Simulation summary

- rhombohedral Mg3Al2S6 [#146], keeping the Mg3Al2Se6 lattice: r2SCAN0 calculated electronic band gap 4.6 eV